Simulation summary

We ran GGA-PBE on Be4ReGa (F-43m) and found that its density of states within about 0.4 eV of the Fermi level is 0.479 states/eV per atom.
We ran DFT-LDA on the CoNiGeSi (100) surface (P2<sub>1</sub>) (9.2-Å-thick slab) (remark: doubtful: it includes the strain energy of another functional's geometry) and found that its surface energy is 1.68 J/m2.
When a neutral V<sub>Zn</sub> center (next to 3 S and 1 Se) in ordered ZnS<sub>0.5</sub>Se<sub>0.5</sub> (R3m) (28 atoms per supercell) is calculated with r2SCAN meta-GGA (remark: doubtful: the moment doesn't fit the electron count, so bands are partly filled on this k-mesh), the net spin moment of the cell is 0.591 μB and the largest spin moment on one atom is 0.097 μB.
We ran HSE06@PBE on the Na<sub>2</sub>CdSnS<sub>4</sub> (001) surface (I-42m) (9.9-Å-thick slab) and found that its calculated smallest direct gap is 1.282 eV.